When the ligand transfer F* + Si(CH3)4 → CH3* + SiF(CH3)3, which hands CH3 to a top Pb atom (originally bonded to 7 F) on β-PbF2(111) (1.35 nm² cell) is calculated with rev-vdW-DF2//r2SCAN+rVV10 (remark: not checked against measurements), the adsorption energy E$_{ads}$ prior to reaction, with negative values for exothermic adsorption is -0.26 eV and the reaction energy ΔE = E(separated products) − E(separated reactants), lowest-energy surface structure found is 1.49 eV.
When a C–C defect pair (C$_{\mathrm{O}}$–C$_{\mathrm{Al}}$) in alpha-alumina (charge 0, spin 1/2, about C1 symmetry, nucleus: C with 1 C at 1.34 Å and 3 Al at 2.06 to 2.23 Å, part of the defect and with the most spin) is calculated with DFT-HSE06, the isotropic HFCC for ¹³C is 46.2 MHz, the dipolar part of the ¹³C hyperfine interaction, (A∥ − A$_{iso}$)/2 is 67.4 MHz, the ∫(ρ↑ − ρ↓) dV over the atom's Voronoi cell is 0.695 electrons, the local s-channel spin population (PAW-sphere projection) is 0.020 electrons and the local p-channel spin population (PAW-sphere projection) is 0.386 electrons.
When the P21/c monoclinic phase of ZrO$_{2}$ with Ca dopants on 6.25% of cation sites and Mo co-dopants on 6.25% (cell and ions relaxed to zero stress, single Zr$_{28}$Ca$_{2}$Mo$_{2}$O$_{64}$ SQS cell) is calculated with DFT-r2SCAN, the mean static relative permittivity at constant strain is 22.2, the ε$_{min}$^S (static, smallest principal value) is 17.7, the intermediate principal low-frequency dielectric constant at constant strain, ionic plus electronic is 23.8 and the largest principal static ε$_{r}$ at constant strain is 25.2.
When an unsupported (111) nanosheet comprising 6 cationic layers of orthorhombic Pca21-ZrO$_{2}$ (polar axis c, with 1 × (OH⁻ added on the positive face and H⁺ added on the negative face), doped with 1 Ti for Zr per 46 Å² cell, dopants in the outermost cation layer at the polarization's negative face) is calculated with one-shot HSE06 on r2SCAN+rVV10 orbitals and geometries (remark: not checked against measurements; sensitive to the arrangement of H; the k-mesh can miss a band edge), the ionization potential of the positively poled surface is 7.29 eV, the ionization energy of the negative polar surface is 6.97 eV, the P+ surface electron affinity is 2.40 eV, the χ (P⁻ surface) is 2.07 eV and the computed band gap (counting any surface states) is 4.89 eV.
When interstitial O near the SiO$_{2}$/4H-SiC interfaces on both polar faces (interface 1 of SiO$_{2}$ on Si-face 4H-SiC (0001), 7.2 Å into the 4H-SiC, coordinated by 1 C and 2 Si in charge state +2 and by 4 Si in charge state -2) is calculated with DFT-HSE06 (remark: one site in one model; its depth differs with its charge; this method missed its lab check; includes rebonding), the vertical charge transition level (charge +1 to 0) above the valence-band maximum of 4H-SiC is 1.96 eV, the reorganization energy in the final charge state, q = +1 → 0 is 1.70 eV and the mass-weighted displacement ΔQ between charge states +1 and 0 is 10.3 amu^½ Å.
We ran harmonic transition-state theory on rev-vdW-DF2 on the reaction cyclo[CH(O)CHCHCHCH]* + O* → cyclo[CCHCH(O)CHCH]* + OH* on Rh(100) (remark: this method missed its lab check on barriers) and found that its log10 k$_{fwd}$ (s⁻¹ per site, unit coverages) at 200 °C is -1.2, its log10 k$_{fwd}$ (s⁻¹ per site, unit coverages) at 300 °C is 1.2, its log10 k$_{fwd}$ (s⁻¹ per site, unit coverages) at 400 °C is 2.9 and its log₁₀(k_−1/s⁻¹), reverse step, per site with θ = 1 for each reacting adsorbate, T = 300 °C is 4.8.
When a H–Sr defect pair (H$_{\mathrm{i}}$–Sr$_{\mathrm{Hf}}$) in ordered Hf$_{0.5}$Zr$_{0.5}$O$_{2}$ (space group Pc) (polar o-phase, (001) planes stacked Hf/Zr/Hf/Zr, q = 0, spin state S = 1/2, local symmetry ~C1) is calculated with DFT-HSE06 (remark: this charge is never the stable one), the net unpaired spin on all hydrogen atoms combined is 0.00 electrons, the net unpaired spin on all hafnium atoms combined is -0.02 electrons, the net unpaired spin on all oxygen atoms combined is 1.00 electrons, the net unpaired spin on all strontium atoms combined is 0.02 electrons and the net unpaired spin on all zirconium atoms combined is -0.01 electrons.
When an In atom (bonded to 4 O at 2.01 to 2.15 Å) in amorphous In-Ga oxide (In:Ga = 1:1) (defect-free, quenched sample 6) is calculated with HSE06 on r2SCAN geometries (remark: such values missed their lab check, which had only other elements; a learned potential made the glass), the ¹¹⁵In NMR quadrupolar coupling parameter C_Q is 349 MHz.
We ran ωB97X-D3(BJ) on gaseous VH(vinyl)3 (name: hydridotrivinylvanadium) and found that its largest C–V–H bond angle is 120 °.
We ran HSE06 on r2SCAN geometries on an added Ir atom in a-Zr$_{2}$Al$_{2}$O$_{7}$ (charge state +3, E$_{F}$ at midgap, averaged over the lowest-energy site of each cell) (remark: not checked against measurements; a learned potential made the glass) and found that its dissolution energy with respect to a free Ir atom is -3.07 eV.
We ran ωB97M-V//r2SCAN+rVV10 on the reaction Ca* + 2 F* + SiH4(g) → Ca vacancy + CaHF(g) + SiH3F(g) at a top Ca atom (originally bonded to 7 F) on (111)-oriented CaF$_{2}$ surface (1.52 nm² slab cell) (remark: r2SCAN+rVV10 missed its lab check on which materials etch) and found that its overall ΔE per removed atom is 7.66 eV.
When subsurface interstitial H under the Si-terminated ZrSi2(021) surface (axes c < a < b, 1.6 H atoms/nm², most stable site 2.58 to 5.16 Å deep) is calculated with BEEF-vdW on rescaled rev-vdW-DF2 geometries (remark: the same calculation in rev-vdW-DF2 missed its lab check on pure metals), the E$_{abs}$(H) vs. ½ H$_{2}$(g) (exothermic if < 0) is 0.83 eV and the ΔE relative to on-surface H is 1.23 eV.
When the reaction O-SiI3* + H2O → O-SiI2(OH)* + HI (co-reactant's ligand exchange; following O-H* + SiI4 → O-SiI3* + HI; the grafted Si is bonded to one O of the surface) on hydroxylated α-cristobalite SiO$_{2}$(101) (single silanols, 4.9 OH/nm²) (A$_{cell}$ = 1.63 nm²) is calculated with r2SCAN+rVV10, the TS bond length of the new Si-O bond is 1.75 Å, the TS bond length of the new H-O bond is 1.32 Å, the TS bond length of the new H-I bond is 2.27 Å, the transition-state O-H bond length, shorter of the two bonds broken is 1.01 Å, the interatomic O-H distance at the TS for the longer of two bonds that break is 1.11 Å and the TS bond length of the scissile Si-I bond is 3.26 Å.
When a Ga–Ga defect pair (Ga$_{\mathrm{Si}}$–Ga$_{\mathrm{Si}}$) in zinc-blende Si$_{0.5}$Ge$_{0.5}$ (an ordered alloy, charge -1, spin 1/2, about C2v symmetry, nucleus: Si with 4 Ge at 2.39 to 2.41 Å, 4.58 Å from the atom with the most spin, mean of 4 alike) is calculated with DD-PBE0 on HSE06 geometries (remark: the cell is far too small for this state), the ∫(ρ↑ − ρ↓) dV over the atom's Voronoi cell is 0.005 electrons.
When InMe3 adsorbed on Ge(100)-(2×1), with one SH and one H on each dimer, and every SH on the same side of the row (coverage 0.78 per nm², reacted: split into InC2H7S (with SH from the surface, on S) and CH3 (on Ge), 1 In-C bond opened) is calculated with rev-vdW-DF2//r2SCAN+rVV10 (remark: not checked against measurements; other products may be lower), the E$_{ads}$ for reactive adsorption from the gas phase (negative if exothermic) is -1.12 eV.
When the gas-phase reaction CH3CH2NH2 → C2H5 + NH2 is calculated with ωB97M-V//PBE0-D3(BJ) (remark: not checked against measurements), the enthalpy of reaction at 298 K is 356.3 kJ mol⁻¹.
When the dissociation of adsorbed Si$_{2}$Cl$_{6}$ into adsorbed SiCl$_{2}$SiCl$_{3}$ and adsorbed Cl on the Si-terminated (10$\bar{1}$2) surface of NbSi$_{2}$ precovered with 7.8 Cl per nm² (slab cell with a surface area of 1.53 nm²) is calculated with harmonic transition-state theory on optB88-vdW//rev-vdW-DF2 (remark: the same calculation in rev-vdW-DF2 missed its lab check on clean surfaces' barriers; the surface itself rearranges; counts from the reactant's rearranged layer; only an estimate, as no saddle converged; may be too fast, as any rise to the separated fragments isn't counted), the log₁₀ of the reaction probability per gas-surface collision at 300 °C, without blocking by the layer is -19.9.
We ran RPBE//rev-vdW-DF2 on the CH$_{2}$CHCH* fragmentation step giving C$_{2}$H$_{2}$* + CH$_{2}$* on a CoSi$_{2}$(110) slab with an Co/Si mixed termination (remark: not checked against measurements) and found that its reaction energy with each species adsorbed separately is 0.04 eV.
We ran DFT-r2SCAN on an O atom (neighbours Zn at 2.02 Å (which has 4 O), Zn at 2.08 Å (4 O), In at 2.13 Å (5 O), In at 2.44 Å (6 O), In at 2.45 Å (5 O); 2.45 Å from the defect) at interstitial H (charge -1; as H on metal; nearest metals In at 1.9 Å, In at 1.9 Å, Zn at 2.3 Å, In at 2.7 Å and Ga at 3.3 Å) in amorphous In-Ga-Zn oxide (In:Ga:Zn = 3:2:1) (remark: such values missed their lab check; a learned potential made the glass; usually not the lowest form at this charge) and found that its C_Q (e²qQ/h) of ¹⁷O is -1.27 MHz and its quadrupolar asymmetry parameter η$_{Q}$ is 0.39.
We ran DFT-r2SCAN on an O atom (neighbours Ga at 1.88 Å (which has 4 O), Zn at 1.99 Å (4 O), Zn at 2.08 Å (5 O), Zn at 2.20 Å (4 O); 2.79 Å from the defect) at an O vacancy (charge 0; the missing O was bonded to 2 In and 2 Zn; nearest metals Zn at 1.4 Å, In at 1.8 Å, Zn at 2.3 Å, In at 3.1 Å and Zn at 3.2 Å) in amorphous mixed oxide of indium, gallium and zinc in the atomic proportions 1:3:2 (remark: not checked against measurements; a learned potential made the glass; with the core hole its sign may differ) and found that its initial-state oxygen 1s core-electron binding energy minus its mean value in the film without defects is 0.43 eV and its O 1s binding energy shift in the initial-state approximation, relative to the same atom without the defect is 0.47 eV.
When a Si dangling bond (backed by three Si, a centre of the Pb family) near the interface of Si(110)/SiO$_{2}$/HfO$_{2}$ system (0.6 Å into the Si from interface 4, the lower (110) face of Si against SiO2, total charge 0, reaction: Si• + H2 → Si-H + H) is calculated with HISS + transition-state theory with a kT/h prefactor (remark: one path at one site in one model; the released atom ends up bonded, not free; the same calculation in HSE06 missed its lab check), the log10 of the ZPE-corrected forward rate constant in s⁻¹ at 125 °C is -0.2, the log10 of the ZPE-corrected forward rate constant in s⁻¹ at 400 °C is 5.4, the log10 k$_{r}$ (s⁻¹, ZPE-corrected, T = 125 °C) is -0.4 and the log10 k$_{r}$ (s⁻¹, ZPE-corrected, T = 400 °C) is 5.3.
We ran r2SCAN with HSE06 band edges on interstitial N in rhombohedral LaAlO3 (space group R-3c) (remark: a lower state may be missing; r2SCAN misplaces the host's 4f levels; the host's gap may be too narrow) and found that its ε(3+/2+) − E$_{v}$ is 0.84 eV, its E$_{c}$ − ε(3+/2+) is 4.47 eV, its ε(0/-) − E$_{v}$ is 2.65 eV and its E$_{c}$ − ε(0/-) is 2.67 eV.
We ran TASK on an N vacancy near the interface of SiO2 on Si3N4 (model 2) (2.2 Å from interface 2 in a-Si$_{3}$N$_{4}$, coordinated by 3 Si) (remark: one site in one model; the glass itself may hold the carrier; not converged with the cell's size; the same calculation in HSE06 missed its lab check) and found that its +3/+1 trap level above the valence band edge of amorphous Si$_{3}$N$_{4}$ is 0.91 eV.
We ran scalar-relativistic CCSD(T) on an isolated neutral Re–Tl atom pair (lowest-energy electronic solution found, vs. two non-interacting atoms) (remark: not checked against measurements; lacks spin-orbit coupling, which matters here) and found that its interatomic potential at 1.2 Å is 145.8 eV, its interatomic potential at 1.3 Å is 96.91 eV, its interatomic potential at 1.4 Å is 65.20 eV, its interatomic potential at 1.5 Å is 43.85 eV, its interatomic potential at 1.6 Å is 29.29 eV and its interatomic potential at 1.8 Å is 12.63 eV.